DFT results

When Ge$_2$Si$_{11}$C [Imm2] is calculated with HSE06, the computed E$_g$ is 0.42 eV.
We ran evGW0@r2SCAN on C$_{10}$H$_6$O$_6$ [C2/c] and found that its computed E$_g$ is 5.09 eV.
When Al$_2$In$_2$STe$_3$ [P3m1] (in the unit cell of In$_2$Ga$_2$STe$_3$) is calculated with HLE17, the computed E$_g$ is 0.94 eV.
We ran GW (G0W0 from r2SCAN) on Ga$_2$Al$_2$BP$_5$ [R3m] (R3m site ordering, fraction of unlike pairs = 14%) and found that its computed E$_g$ is 1.69 eV.
When Mg3Y2O6 [R3m] is calculated with evGW0@r2SCAN, the computed E$_g$ is 4.14 eV.
We ran r2SCAN on C$_{16}$H$_{10}$ZnN$_4$O$_2$ [P-1] and found that its computed E$_g$ is 2.73 eV.
When Cr3VAl4 [P4/mmm] is calculated with PBEsol, the computed E$_g$ is 0.00 eV.
When Ta2WN3 [P-6] (on the lattice of Ta2NbN3) is calculated with PBEsol, the computed E$_g$ is 0.00 eV.
We ran PBEsol on LuGeSi [Cmcm] and found that its computed E$_g$ is 0.00 eV.
We ran LDA on GaZnRuIr [F-43m] and found that its computed E$_g$ is 0.00 eV.
When AlScGa$_2$O$_6$ [C2/m] is calculated with CAM-B3LYP, the computed E$_g$ is 6.86 eV.
When CoFeLa$_2$O$_6$ [R-3] (uniaxially strained by -0.75% along [0001]) is calculated with SCAN, the computed E$_g$ is 1.14 eV.
When Y$_4$N$_3$ [R-3m] is calculated with r2SCAN, the computed E$_g$ is 0.00 eV.
When CuFeAg$_2$P$_2$O$_8$ [P-4] (uniaxially strained by +1.5% along [001]) is calculated with PBEsol+DMFT, the computed E$_g$ is 2.58 eV.
When UGeSe [I4/mmm] (uniaxially strained by +1.5% along [001]) is calculated with LDA, the computed E$_g$ is 0.00 eV.
When Ba3CdO4 [Amm2] is calculated with PBEsol (remark: doubtful: the gap is so narrow that the bands may be crossed or inverted), the computed E$_g$ is 0.12 eV.
When AlGa$_2$As$_3$ [Cmc2$_1$] is calculated with HSE06, the computed E$_g$ is 1.74 eV.
When AlBPSb [Pm] (under biaxial strain of -2% in the (001) plane) is calculated with PBEsol, the computed E$_g$ is 0.00 eV.
We ran LDA on SnPb$_2$Mg$_2$Se$_5$ [I4/mmm] (4 GPa) and found that its computed E$_g$ is 0.17 eV.
We ran PBEsol on Zr3PtNiMnAl3 [P-6] and found that its computed E$_g$ is 0.00 eV.
When CH$_7$F$_5$N$_6$O$_2$S [P-1] (2 GPa) is calculated with mBEEF, the computed E$_g$ is 3.79 eV.
We ran r2SCAN on SbInO$_3$ [Pnma] (+3.6% shear deformation between [010] and [001]) and found that its computed E$_g$ is 2.18 eV.
We ran HSE06 on Al$_4$Cu$_3$La$_2$Mg [P-4m2] (under biaxial strain of -3.6% in the (100) plane, other dimensions fixed) and found that its computed E$_g$ is 0.00 eV.
We ran PBEsol on AlHgCuSe$_3$ [Cm] and found that its computed E$_g$ is 0.00 eV.